| formula | symmetry | system | measured | theory | remark | result |
|---|---|---|---|---|---|---|
| spinel tricobalt tetraselenide | - | - | - | DFT (r2SCAN) | without LO-TO splitting | highest phonon wavenumber at q = 0 (without LO–TO splitting) 293 cm-1 |
| Na3SmBr6 | #148 | evaluated at temperature T = 300 K | - | r²SCAN+rVV10 | - | 3rd-order/2nd-order force ratio in percent for thermal displacements with classical statistics 29; four-phonon scattering as a percentage of all scattering of heat-carrying phonons 19; wave-like tunneling share of κL in percent 28 |
| K2AlF5 (potassium pentafluoroaluminate) | #123 | - | - | DFT (r2SCAN) | - | root mean square atomic displacement (K, ∥ c, 298 K) 0.123 Å; u_rms,⊥c(K, 298 K) 0.160 Å; root mean square atomic displacement (Al, ∥ c, 298 K) 0.080 Å; u_rms,⊥c(Al, 298 K) 0.105 Å; root mean square atomic displacement (F, ∥ c, 298 K) 0.135 Å; u_rms,⊥c(F, 298 K) 0.139 Å |
| GaPO3Se | #1 | - | - | DFT (r2SCAN) | signs depend on the cell's orientation | electronic EO coefficient r53^el -1.31 pm/V; electronic EO coefficient r31^el -1.02 pm/V; electronic EO coefficient r62^el 0.88 pm/V; electronic EO coefficient r21^el 0.98 pm/V; electronic EO coefficient r13^el 0.15 pm/V; electronic EO coefficient r63^el -0.55 pm/V |
| BaMo2O5(SeO3)2 | #36 | - | - | DFT (r2SCAN) | - | root-mean-square displacement of Ba along one axis at 0 K 0.041 Å; root-mean-square displacement of Mo along one axis at 0 K 0.037 Å; root-mean-square displacement of Se along one axis at 0 K 0.040 Å; root-mean-square displacement of O along one axis at 0 K 0.066 Å |
| CaMn2F6 | #136 | - | - | r²SCAN+U | - | highest phonon frequency ω_max 493 cm-1; highest zone-centre LO frequency 493 cm-1; first moment of the normalized phonon density of states 240 cm-1; Debye temperature from the mean phonon frequency 461 K; largest gap in the vibrational density of states (VDOS) 0 cm-1; vibrational zero-point energy 44.7 meV per atom |
| CrZrTaO6 | #102 | - | - | r²SCAN+U | - | highest phonon frequency ω_max 830 cm-1; first moment of the normalized phonon density of states 379 cm-1; Debye temperature from the mean phonon frequency 726 K; largest gap in the vibrational density of states (VDOS) 36 cm-1; vibrational zero-point energy 70.4 meV per atom; gravimetric heat capacity at constant volume (298 K) 0.399 J g⁻¹ K⁻¹ |
| 3R-molybdenum sulfide selenide | - | - | - | r²SCAN+rVV10 | - | root-mean-square displacement of Mo along one axis at 298 K 0.067 Å; root-mean-square displacement of Se along one axis at 298 K 0.076 Å; root-mean-square displacement of S along one axis at 298 K 0.077 Å |
| diaspore (AlO(OH)) | Pnma | at 600 K | - | DFT (r2SCAN) | - | 3rd-order/2nd-order force ratio in percent for thermal displacements with classical statistics 19; four-phonon scattering as a percentage of all scattering of heat-carrying phonons 9; wave-like tunneling share of κL in percent 7 |
| CsGeTaS5 | #2 | holes in the valence band | - | r²SCAN + spin-orbit coupling | The undoped crystal's own electrons and holes change the coefficient by 10 μV/K or more up to 10¹⁸ per cm³ at 900 K, and the second set's often at heavier doping and lower temperature too. Those values hang on the gap, and on giving electrons and holes the same relaxation time. r2SCAN usually makes a gap too narrow. HSE06 gives these bands a gap of 1.70 eV | maximum power factor per unit relaxation time (PF/τ) at 300 K 10 ×10¹⁰ W/(m K² s); maximum power factor per unit relaxation time (PF/τ) at 600 K 18 ×10¹⁰ W/(m K² s); maximum power factor per unit relaxation time (PF/τ) at 900 K 22 ×10¹⁰ W/(m K² s) |
| ScPd | #221 | - | Debye temperature = 310 K (CsCl type, calorimetric, extrapolated to 0 K) | DFT (r2SCAN) | - | highest phonon frequency ω_max 273 cm-1; first moment of the normalized phonon density of states 133 cm-1; Debye temperature from the mean phonon frequency 255 K; largest gap in the vibrational density of states (VDOS) 21 cm-1; vibrational zero-point energy 24.7 meV per atom; gravimetric heat capacity at constant volume (298 K) 0.316 J g⁻¹ K⁻¹ |
| GaVO3 | P63/mmc | - | - | r²SCAN+U and HSE06 | - | maximum polar LO phonon wavenumber 761 cm-1 |
| YScIn2O6 | #146 | - | - | DFT (r2SCAN) | signs depend on the cell's orientation | piezoelectric strain constant d11 -1.9 pC/N; piezoelectric strain constant d14 1.0 pC/N; piezoelectric strain constant d15 0.3 pC/N; piezoelectric strain constant d22 0.3 pC/N; piezoelectric strain constant d31 -0.6 pC/N; piezoelectric strain constant d33 -0.7 pC/N |
| CuCrTeO6 | #102 | evaluated at temperature T = 600 K | - | DFT (r2SCAN) | - | upper cut-off frequency enclosing 50% of the integrated spectral thermal conductivity κ(ω) for 100 nm grains 106 cm-1; upper cut-off frequency enclosing 90% of the integrated spectral thermal conductivity κ(ω) for 100 nm grains 233 cm-1 |
| IrO2 | P42/mnm | - | - | PBEsol + spin-orbit coupling | - | highest phonon energy ħω_max 95 meV |
| Mg6GaO8 | Fm-3m | - | - | DFT (r2SCAN) | - | Mg-projected mean phonon frequency 324 cm-1; Ga-projected mean phonon frequency 216 cm-1; O-projected mean phonon frequency 430 cm-1 |
| C12H22CaO14 (calcium gluconate) | #5 | - | - | r²SCAN+rVV10 and r²SCAN | signs depend on the cell's orientation | piezoelectric stress constant (e34) 0.07 C m⁻²; piezoelectric stress constant (e36) -0.05 C m⁻² |
| half-Heusler ZrNiGe | - | - | - | DFT (r2SCAN) | - | optical dielectric constant 18.4; ionic part of the relative permittivity 4.93; real part of the refractive index 4.29; Δn 0.000; below-bandgap Fresnel reflectance 0.387; αel 10.2 Å³ per formula unit |
| CuHg2AlSe4 | #82 | - | - | r²SCAN+rVV10 | - | vibrational contribution to the free energy at 50 K 25 meV per atom; vibrational contribution to the free energy at 100 K 18 meV per atom; vibrational contribution to the free energy at 200 K -9 meV per atom; vibrational contribution to the free energy at 298 K -47 meV per atom; vibrational contribution to the free energy at 600 K -207 meV per atom; vibrational contribution to the free energy at 1000 K -478 meV per atom |
| HgBeTe2 | #33 | - | - | r²SCAN+rVV10 | - | mean force-constant self-term for Hg 68 N/m; mean force-constant self-term for Be 96 N/m; mean force-constant self-term for Te 124 N/m |
| CaV2O4 | #11 | - | - | r²SCAN+U and HSE06 | - | maximum polar LO phonon wavenumber 699 cm-1 |
| ZnIn2Te2S2 | #1 | - | - | r²SCAN+rVV10 | without LO-TO splitting | highest phonon wavenumber at q = 0 (without LO–TO splitting) 305 cm-1 |
| AgAlTeSe | #9 | evaluated at temperature T = 300 K | - | r²SCAN+rVV10 | - | κph ∥ a 1.1 W/mK; lattice thermal conductivity along [010] 0.92 W/mK; c-axis lattice thermal conductivity 1.0 W/mK |
| Ca(OH)2 (calcium hydroxide) | #14 | conduction-band electrons | - | HSE06 + spin-orbit coupling | - | maximum power factor per unit relaxation time (PF/τ) at 300 K 2.9 ×10¹⁰ W/(m K² s); maximum power factor per unit relaxation time (PF/τ) at 600 K 8.0 ×10¹⁰ W/(m K² s); maximum power factor per unit relaxation time (PF/τ) at 900 K 14 ×10¹⁰ W/(m K² s) |